Simulation summary

Compound, System, Method, Remark, Result
single Ti adatom on 4% biaxially tensile-strained freestanding monolayer 2H-MoS2, -, dielectric-dependent range-separated hybrid r2SCAN, such values missed their lab check, transition level above valence band (+2/+1) 0.28 eV; transition level below conduction band (+2/+1) 1.48 eV; transition level relative to the vacuum level (+2/+1) -6.09 eV; transition level above valence band (+1/0) 0.72 eV; transition level below conduction band (+1/0) 1.03 eV; transition level relative to the vacuum level (+1/0) -5.64 eV
amorphous In-Ga-O with In:Ga = 3:1, "O atom (bonded to 3 In; 3.06 Å from the defect) at an O vacancy (charge 0; the missing O was bonded to 1 In and 2 Ga; nearest metals Ga at 1.6 Å, Ga at 1.9 Å, In at 2.0 Å, Ga at 3.2 Å and In at 3.2 Å)", HSE06 on r2SCAN geometries, such values missed their lab check; a learned potential made the glass, quadrupole coupling C_Q of ¹⁷O 5.68 MHz
polar orthorhombic (Pca21) HfO2 with Ba on 3.12% of the cation sites and compensating vacancies on 1.56% of the O sites, "σ = 0, Hf31BaO63 SQS (one configuration), monodomain, direction 1 = longest axis, direction 3 = +P defined from the fluorite structure", hybrid DFT (HSE06), not checked against measurements, elastic constant C44 95 GPa; elastic constant C55 83 GPa; elastic constant C66 121 GPa
one Pb atom on free-standing pristine monolayer h-BN, -, r2SCAN+rVV10, this method missed its lab check, "binding energy (at its deepest site, against the free atom, positive if bound) 0.53 eV; energy relative to the free atom (at the transition state for passing through) 10.22 eV; energy relative to bulk Pb (at its deepest site) 2.57 eV; energy relative to bulk Pb (at the transition state for passing through) 13.32 eV"
the reaction Ir(C2H4)2(Cp)* → Ir(C2H4)2* + (Cp)* on Al/Ir-terminated IrAl(110), -, rev-vdW-DF2, "this method missed its lab check; the path may rise further; a lower path, on which other bonds change too, may exist; only an estimate, as no saddle converged", activation barrier from the adsorbed reactant 1.47 eV; energy of the transition state relative to the gas-phase reactant 0.81 eV
gas-phase negative ion formation via e⁻ + CoOI → CoI⁻ + O, -, B2GP-PLYP-D3(BJ)//ωB97X-D3(BJ), not checked against measurements; a ground state's spin is unsure, thermochemical threshold energy at 0 K 3.06 eV
Al2O3 on In-terminated InAs(001), model's 40 Al atoms bonded to four O in the amorphous Al2O3 in a stack, PBEsol on HSE06 geometries, atoms' shifts narrowly missed their lab check; one small model of the interface; the frozen core made Al's shifts 12% off in test molecules, mean initial-state Al 2p binding-energy shift (relative to the mean line inside the amorphous Al2O3) -0.17 eV; lowest initial-state Al 2p binding-energy shift (relative to the mean line inside the amorphous Al2O3) -0.97 eV; highest initial-state Al 2p binding-energy shift (relative to the mean line inside the amorphous Al2O3) 0.63 eV
"InCl3 adsorbed on fluorinated α-Al2O3(0001), with 15.3 bridging F per nm²", "coverage 0.73 per nm², intact", ωB97M-V//r2SCAN+rVV10, "not checked against measurements; counts from the monomer, though the vapour can be largely dimers", adsorption energy (negative if bound) -0.51 eV